{"compound": "D022 Al3Nb", "method": "PBE", "D(E) averaged from about 0.2 eV below to about 0.2 eV above E_F [states/eV per atom]": 0.133}